Calculated properties

transition-state theory on rev-vdW-DF2//r2SCAN+rVV10 run on clean AlAs(110), reaction Zn (adatom) + Al (top layer) → Zn (top layer) + Al (adatom) (an adatom's exchange into the top layer), 1.36 nm² cell (remark: not checked against measurements) finished: log10 of the rate constant in s⁻¹ at 400 °C = 1.3, log10 of the rate constant in s⁻¹ at 550 °C = 3.4, log10 of the rate constant in s⁻¹ at 700 °C = 4.8
transition-state theory on HSE06-D3(BJ)//r2SCAN+rVV10 run on otherwise bare Si(001)-2×1 with one P atom in the nearest like top site that isn't bonded to the site, reaction GeH3* → GeH2* + H* (decomposition of an adsorbed fragment; the group's H moves to a surface Si atom that is three or more bonds from its site, and its Ge atom bonds to a surface P atom that is two bonds from its site) at the two atoms of one dimer (Si-GeH3 and Si-H), surface cell area 2.36 nm² (remark: r2SCAN+rVV10 missed its lab check on barriers; a bare dimer is flat rather than buckled in some state; a spin crossing wasn't calculated; a structure isn't fully relaxed; its electronic state is in doubt) finished: log10 of the rate constant in s⁻¹ at 400 °C = 7.5, log10 of the rate constant in s⁻¹ at 600 °C = 8.6, log10 of the rate constant in s⁻¹ at 800 °C = 9.4, log10 of the rate constant in s⁻¹ at 1000 °C = 9.9
transition-state theory on r2SCAN+rVV10 run on clean GaAs(001)-β2(2×4), reaction AsH2C(CH3)3(g) → AsHC(CH3)3* + H* (dissociative adsorption; AsHC(CH3)3 goes to the Ga atom and H to the As atom) at a threefold atom at the trench's edge and the dimer atom that it bears (bare Ga and bare As), 2.55 nm² cell (remark: this method missed its lab check on barriers) finished: log10(k/s⁻¹) from the adsorbed state at 400 °C = 5.3, log10(k/s⁻¹) from the adsorbed state at 550 °C = 6.7, log10(k/s⁻¹) from the adsorbed state at 700 °C = 7.7
transition-state theory on r2SCAN+rVV10 run on otherwise clean Si(001) surface in its 2×1 reconstruction under +1.5% in-plane strain, reaction H* + H* → H2(g) (recombinative desorption) at neighbouring atoms of two dimers in one row (Si-H and Si-H), surface cell area 2.44 nm² (remark: this method missed its lab check on barriers; a bare dimer is flat rather than buckled in some state; on this stretched face a flat dimer may be lower) finished: log10 of the rate constant in s⁻¹ at 400 °C = -2.7, log10 of the rate constant in s⁻¹ at 600 °C = 1.2, log10 of the rate constant in s⁻¹ at 800 °C = 3.6, log10 of the rate constant in s⁻¹ at 1000 °C = 5.2
transition-state theory on r2SCAN+rVV10 run on α-cristobalite SiO2(101) with 4.9 single silanols per nm², reaction O-Sn(NMe2)3* + OH → O-Sn(NMe2)2(OH)* + NMe2 (ligand's substitution by a radical; following O-H* + Sn(NMe2)4 → O-Sn(NMe2)3* + HNMe2; the grafted Sn is bonded to one O of the surface), 1.63 nm² cell (remark: not checked against measurements; an electron probably moves on adsorption; the products lie above the transition state; the saddle may be that of another motion; the surface has already gained unpaired spins) finished: log10(k/s⁻¹) from the adsorbed state at 100 °C = 8.2, log10(k/s⁻¹) from the adsorbed state at 200 °C = 9.1, log10(k/s⁻¹) from the adsorbed state at 300 °C = 9.7, log10(k/s⁻¹) from the adsorbed state at 400 °C = 10.2
transition-state theory on ωB97M-V//r2SCAN+rVV10 run on OH-terminated amorphous HfO2 (6.7 OH/nm²), reaction O-H* + Hf(NMe2)4 → O-Hf(NMe2)3* + HNMe2 (first ligand exchange), surface cell area 1.19 nm² (remark: r2SCAN+rVV10 missed its lab check on barriers; a barrierless path may exist; a lower path may exist; one patch of a glass that a learned potential made) finished: log10(k/s⁻¹) from the adsorbed state at 100 °C = 7.5, log10(k/s⁻¹) from the adsorbed state at 200 °C = 8.5, log10(k/s⁻¹) from the adsorbed state at 300 °C = 9.2, log10(k/s⁻¹) from the adsorbed state at 400 °C = 9.6
transition-state theory on HSE06-D3(BJ)//r2SCAN+rVV10 with a ωB97M-V cluster correction run on Si(001)-(2×1):H with rebonded SB steps, reaction H* + H* → H2(g) (recombinative desorption) at the two atoms of the upper terrace's last dimer (Ge-H and Ge-H), surface cell area 4.73 nm² (remark: r2SCAN+rVV10 missed its lab check on barriers) finished: log10 of the rate constant in s⁻¹ at 400 °C = -3.9, log10 of the rate constant in s⁻¹ at 600 °C = 0.2, log10 of the rate constant in s⁻¹ at 800 °C = 2.7, log10 of the rate constant in s⁻¹ at 1000 °C = 4.5
transition-state theory on r2SCAN+rVV10 run on otherwise H-covered 4H-SiC(000-1), reaction PH2* → PH* + H* (decomposition of an adsorbed fragment; the group's H moves to a surface C atom that is two bonds from its site) at two neighbouring top atoms (C-PH2 and bare C), 0.98 nm² cell (remark: this method missed its lab check on barriers) finished: log10 of the rate constant in s⁻¹ at 1100 °C = 11.1, log10 of the rate constant in s⁻¹ at 1350 °C = 11.4, log10 of the rate constant in s⁻¹ at 1600 °C = 11.6
transition-state theory on HSE06-D3(BJ)//r2SCAN+rVV10 run on clean Si0.25Ge0.75(001)-2×1, strained to the lattice of Si (−3.0%), reaction AsH3(g) → AsH2* + H* (dissociative adsorption) at the two atoms of one dimer (bare Si and bare Si), 2.36 nm² cell (remark: r2SCAN+rVV10 missed its lab check on barriers; one random arrangement of the alloy) finished: log10(k/s⁻¹) from the adsorbed state at 300 °C = 7.4, log10(k/s⁻¹) from the adsorbed state at 400 °C = 8.1, log10(k/s⁻¹) from the adsorbed state at 500 °C = 8.7
transition-state theory on r2SCAN+rVV10 run on (0001) surface of β-Si3N4 covered by 6.0 NH2 and 6.0 NH per nm², reaction N-H* + Ru(EtCp)(dmpd) → N-Ru(EtCp)* + Hdmpd (first ligand exchange; dmpd = 2,4-dimethylpentadienyl), surface cell area 1.50 nm² (remark: this method missed its lab check on barriers; the products lie above the transition state) finished: log10(k/s⁻¹) from the adsorbed state at 100 °C = -9.7, log10(k/s⁻¹) from the adsorbed state at 200 °C = -4.9, log10(k/s⁻¹) from the adsorbed state at 300 °C = -1.8, log10(k/s⁻¹) from the adsorbed state at 400 °C = 0.4
transition-state theory on rev-vdW-DF2//r2SCAN+rVV10 run on otherwise clean Si0.75Ge0.25(001)-2×1, strained to the lattice of Si (−1.0%), reaction H* + H* → H2(g) (recombinative desorption) at the two atoms of one dimer (Si-H and Si-H), 2.36 nm² cell (remark: r2SCAN+rVV10 missed its lab check on barriers; one random arrangement of the alloy) finished: log10 of the rate constant in s⁻¹ at 400 °C = -3.2, log10 of the rate constant in s⁻¹ at 600 °C = 0.7, log10 of the rate constant in s⁻¹ at 800 °C = 3.1, log10 of the rate constant in s⁻¹ at 1000 °C = 4.7
transition-state theory on r2SCAN+rVV10 run on clean (10-10)-oriented GaN surface, reaction Si (adatom) + Ga (top layer) → Si (top layer) + Ga (adatom) (an adatom's exchange into the top layer), surface cell area 1.32 nm² (remark: not checked against measurements) finished: log10 of the rate constant in s⁻¹ at 700 °C = 7.4, log10 of the rate constant in s⁻¹ at 900 °C = 8.1, log10 of the rate constant in s⁻¹ at 1100 °C = 8.6
transition-state theory on r2SCAN+rVV10 run on hydroxylated β-Ga2O3(010), with 5.8 terminal OH and 5.8 bridging OH per nm², reaction O-H* + O-Sn(NMe2)3* → (O)2Sn(NMe2)2* + HNMe2 (later ligand exchange; following O-H* + Sn(NMe2)4 → O-Sn(NMe2)3* + HNMe2; the grafted Sn is bonded to one O and one OH of the surface), 1.37 nm² cell (remark: this method missed its lab check on barriers; a higher saddle may lie on the way; the products lie above the transition state) finished: log10 of the rate constant in s⁻¹ from the start of the path at 100 °C = 10.4, log10 of the rate constant in s⁻¹ from the start of the path at 200 °C = 10.9, log10 of the rate constant in s⁻¹ from the start of the path at 300 °C = 11.1, log10 of the rate constant in s⁻¹ from the start of the path at 400 °C = 11.3
transition-state theory on HSE06-D3(BJ)//r2SCAN+rVV10 run on otherwise clean Ge(001)-2×1, reaction H* + H* → H2(g) (recombinative desorption) at neighbouring atoms of two dimers in one row (Ge-H and Ge-H), 2.56 nm² cell (remark: r2SCAN+rVV10 missed its lab check on barriers) finished: log10 of the rate constant in s⁻¹ at 300 °C = -0.1, log10 of the rate constant in s⁻¹ at 400 °C = 1.9, log10 of the rate constant in s⁻¹ at 500 °C = 3.4
transition-state theory on ωB97M-V//r2SCAN+rVV10 run on AlN(10-10), with one NH2 on each top Al and one H on each top N, reaction N-H* + N-AlCl2* → (N)2AlCl* + HCl (later ligand exchange; following N-H* + AlCl3 → N-AlCl2* + HCl; the grafted Al is bonded to one N and two NH2 of the surface), 0.93 nm² cell (remark: r2SCAN+rVV10 missed its lab check on barriers; may be largely strain; other bonds change too; the products lie above the transition state; the saddle may be that of another motion) finished: log10 of the rate constant in s⁻¹ at 100 °C = -13.0, log10 of the rate constant in s⁻¹ at 200 °C = -7.4, log10 of the rate constant in s⁻¹ at 300 °C = -3.8, log10 of the rate constant in s⁻¹ at 400 °C = -1.2
transition-state theory on HSE06-D3(BJ)//r2SCAN+rVV10 with a CCSD(T) cluster correction run on Ge(110) surface with its remaining dangling bonds terminated by H, reaction Br* + H* → HBr(g) (recombinative desorption) at two bonded surface atoms (Ge-Br and Sn-H), surface cell area 1.36 nm² (remark: r2SCAN+rVV10 missed its lab check on barriers; the products lie above the transition state) finished: log10 of the rate constant in s⁻¹ at 300 °C = -3.3, log10 of the rate constant in s⁻¹ at 400 °C = -0.9, log10 of the rate constant in s⁻¹ at 500 °C = 0.9
transition-state theory on rev-vdW-DF2//r2SCAN+rVV10 run on W(110) whose terrace holds 3.5 Br atoms per nm², etch step *WBr2 + *Br → WBr3(g) (the W is an adatom, and takes Br from the terrace), surface unit cell of 1.13 nm² (remark: not checked against measurements; the products lie above the transition state) finished: log10 of the rate constant for crossing the barrier (in s⁻¹) at 25 °C = -5.6, log10 of the rate constant for crossing the barrier (in s⁻¹) at 250 °C = 2.3, log10 of the rate constant for crossing the barrier (in s⁻¹) at 600 °C = 6.4
transition-state theory on rev-vdW-DF2//r2SCAN+rVV10 run on (0001)-oriented α-Al2O3 with a hydroxylated surface, 15.3 bridge-bonded OH per nm², reaction O-H* + SiH2Cl2 → O-SiH2Cl* + HCl (first ligand exchange), surface cell area 1.37 nm² (remark: r2SCAN+rVV10 missed its lab check on barriers; the products lie above the transition state) finished: log10(k/s⁻¹) from the adsorbed state at 300 °C = 10.5, log10(k/s⁻¹) from the adsorbed state at 400 °C = 10.7
transition-state theory on RPBE//r2SCAN+rVV10 run on H-passivated GaN(0001) (2×2) surface with N adatoms, reaction B(C2H5)3(g) + H* → B(C2H5)2* + C2H6(g) (exchange with a surface group; the molecule's C atom bonds to the surface group's H atom, and the rest of the molecule stays on the surface) at a surface N adatom, surface cell area 1.05 nm² (remark: not checked against measurements; a higher saddle may lie on the way) finished: log10 k (s⁻¹) for barrier crossing starting from an intermediate, 700 °C = 6.0, log10 k (s⁻¹) for barrier crossing starting from an intermediate, 900 °C = 7.2, log10 k (s⁻¹) for barrier crossing starting from an intermediate, 1100 °C = 8.1
transition-state theory on RPBE//r2SCAN+rVV10 run on clean (111) surface of Al, reaction Cl* + SiMe3* → SiMe3Cl (ligand's removal by a reducing agent's fragment; following SiMe3Cl → SiMe3* + Cl*; the grafted Si is bonded to one Al of the surface), surface cell area 1.10 nm² (remark: not checked against measurements) finished: log10 of the rate constant in s⁻¹ at 100 °C = -3.9, log10 of the rate constant in s⁻¹ at 200 °C = -0.5, log10 of the rate constant in s⁻¹ at 300 °C = 1.7, log10 of the rate constant in s⁻¹ at 400 °C = 3.2
transition-state theory on HSE06-D3(BJ)//r2SCAN+rVV10 run on m-ZrO2(-111) surface hydroxylated with 4.5 bridge-bonded OH per nm², reaction O-Zr(NMe2)3* → O-Zr(NMe2)(NMeCH2)* + HNMe2 (hydrogen transfer between ligands; following O-H* + Zr(NMe2)4 → O-Zr(NMe2)3* + HNMe2; the grafted Zr is bonded to two O of the surface), surface cell area 1.33 nm² (remark: not checked against measurements; the products lie above the transition state) finished: log10 of the rate constant in s⁻¹ at 100 °C = -7.4, log10 of the rate constant in s⁻¹ at 200 °C = -3.2, log10 of the rate constant in s⁻¹ at 300 °C = -0.4, log10 of the rate constant in s⁻¹ at 400 °C = 1.5
transition-state theory on rev-vdW-DF2//r2SCAN+rVV10 run on clean (0001) surface of Ru, reaction OMe* → H2C=O* + H* (ligand's decomposition on a metal; following MeOH → OMe* + H), surface cell area 1.01 nm² finished: log10 of the rate constant in s⁻¹ at 100 °C = 5.0, log10 of the rate constant in s⁻¹ at 200 °C = 6.6, log10 of the rate constant in s⁻¹ at 300 °C = 7.7, log10 of the rate constant in s⁻¹ at 400 °C = 8.5
transition-state theory on HSE06-D3(BJ)//r2SCAN+rVV10 run on clean Si(001)-2×1 with one As atom just underneath the site, reaction SiH3CH3(g) → SiH2CH3* + H* (dissociative adsorption) at the two atoms of one dimer (bare Si and bare Si), surface cell area 2.36 nm² (remark: r2SCAN+rVV10 missed its lab check on barriers; its electronic state is in doubt) finished: log10(k/s⁻¹) from the adsorbed state at 800 °C = 10.1, log10(k/s⁻¹) from the adsorbed state at 1000 °C = 10.5